DFT results

With TM, we obtain for La3 Pb4 Pd4 in Immm, orthorhombic (remark: doubtful: it includes the strain energy of another functional's geometry) a ΔE$_{f}$ of -0.56 eV/atom.

Calculations on Mo1 Ru2 Zn1 in Fm-3m, cubic with AM05 yield a ΔE$_{f}$ of -0.03 eV/atom.

With r2SCAN meta-GGA, we obtain for nickel monoaluminide in Pmmn, orthorhombic a ΔE$_{f}$ of -0.63 eV/atom. As measured, NiAl (β′, Pm-3m) has a formation enthalpy of -118 kJ/mol, or -0.611 eV/atom (298 K).

Calculations on Ag3 Cd1 In4 La4 Mg4 in P-43m, cubic with r2SCAN+SOC yield a ΔE$_{f}$ of -0.42 eV/atom.

Calculations on ordered HfPtS$_{1.5}$Se$_{2.5}$ in P3m1, trigonal with DFT-LDA (remark: doubtful: it includes the strain energy of another functional's geometry) yield a ΔE$_{f}$ of -0.97 eV/atom.

With rVV10, we obtain for C$_{16}$H$_{4}$F$_{6}$P$_{2}$O$_{2}$ in P-1, triclinic a ΔE$_{f}$ of -0.44 eV/atom.

With DFT (PBEsol), we obtain for Ir4Au5Ni in P4/mmm a ΔE$_{f}$ of 0.43 eV/atom.

With DFT (PBEsol), we obtain for N4 Nb2 Ta1 V1 in Pmm2, orthorhombic a ΔE$_{f}$ of -1.34 eV/atom.

Calculations on Zr2SnSSe5 in Cm with rev-vdW-DF2 yield a ΔE$_{f}$ of -1.01 eV/atom.

With RPA@r2SCAN, we obtain for In1 Sn4 Sr1 in Immm, orthorhombic a ΔE$_{f}$ of -0.27 eV/atom.

With SevenNet-l3i5 (machine-learned potential), we obtain for Ba2 Hf3 O9 Sr1 in Cmmm, orthorhombic a ΔE$_{f}$ of -3.38 eV/atom.

Calculations on Ag1 As1 Cu2 Se4 in P-42m, tetragonal with r2SCAN meta-GGA (remark: doubtful: it relaxed to a cell whose proportions differ from the given one's by over 8%) yield a ΔE$_{f}$ of 0.01 eV/atom.

With HSE06 hybrid DFT, we obtain for As1 In2 P1 S6 in Pmmn, orthorhombic a ΔE$_{f}$ of -0.18 eV/atom.

Calculations on Hg1 Pb2 Sn1 Te4 in P2/m, monoclinic with r2SCAN meta-GGA yield a ΔE$_{f}$ of -0.31 eV/atom.

With r2SCAN meta-GGA, we obtain for Al3 Mo1 Ru4 in Cmmm, orthorhombic (Cmmm-ordered, unlike-pair fraction 42%) a ΔE$_{f}$ of -0.64 eV/atom.

With MACE-MPA-0 (machine-learned potential), we obtain for Fe3 Re5 in Cmmm, orthorhombic a ΔE$_{f}$ of 0.06 eV/atom.